Computed values

formula & space group & method & result & measured \\
\hline
monoclinic Ba$_6$AuSe$_2$I$_3$ & C2/m & r2SCAN+rVV10 & N(E$_F$) 0.33 per eV per atom & - \\
hexagonal HfZrCSb & P6$_3$mc & DFT-r2SCAN & Zr quadrupolar coupling magnitude 10.6 MHz; highest Zr NQR frequency 3.18 MHz; principal component of the electric field gradient at the carbon site 0.08 ×10²¹ V/m²; asymmetry parameter of the electric field gradient at C 0.00; principal component of the electric field gradient at the antimony site -18.7 ×10²¹ V/m²; asymmetry parameter of the electric field gradient at Sb 0.00 & - \\
triclinic V$_2$OF$_5$ & P1 & r2SCAN+U & cell volume per atom 13 Å³/atom & - \\
monoclinic CaHfSiO$_5$ & C2/c & DFT-r2SCAN & CBM effective mass 0.92 m_e & - \\
trigonal SrYPuO$_6$ & P$\bar{3}$1c & r2SCAN+U & Y 4d PDOS per atom integrated over occupied states 1.1; occupied Y 4d band centre relative to the VBM -2.16 eV; Pu 6d PDOS per atom integrated over occupied states 1.6; occupied Pu 6d band centre relative to the VBM -3.07 eV; Pu 5f PDOS per atom integrated over occupied states 4.7; occupied Pu 5f band centre relative to the VBM -1.72 eV & - \\
monoclinic BiGaCl$_4$ & C2/c & r2SCAN shifted to the HSE06 gap + spin-orbit coupling & n$_∞$ 2.12; optical permittivity ε$_{opt}$ 4.48; RI at 589 nm 2.27; birefringence in the long-wavelength limit 0.143; Δn(589 nm) 0.218; Abbe no. 7.0 & - \\
hexagonal ZrZnGa & P6$_3$/mmc & DFT-r2SCAN & ΔE$_f$ -0.6 eV/atom & - \\
orthorhombic Sc$_2$S$_3$ & Pnma & DFT-r2SCAN & ΔE$_{hull}$ 93 meV/atom; cohesive energy per atom 5.49 eV/atom; ρ 3.11 g/cm3 & Sc2S3 (Fddd): cohesive energy = 5.71 eV per atom (heats of formation), density = 2.91 g/cm³ \\
Mg6ZnGa2 & C2/m & DFT-r2SCAN & Re ε$_r$ at 633 nm wavelength -33; imaginary part of the relative permittivity at 633 nm 21 & - \\
monoclinic Au$_3$In$_2$Sb$_2$ & C2/m & DFT-r2SCAN & bulk resistivity times mean free path along the axis where the product is largest 19.8 ×10⁻¹⁶ Ω m² & - \\
orthorhombic Cu$_{14}$AuZn & Amm2 & DFT-r2SCAN & D(E$_F$) with spin-orbit interaction 0.29 per eV per atom & - \\
β-UO$_2$(SO$_4$) & - & DFT-r2SCAN & effective mass of holes at 13° to the ab-plane normal 5.2 m_e; hole eff. mass (b direction) 6.6 m_e; effective mass of holes at 13° to the a-axis 10 m_e & - \\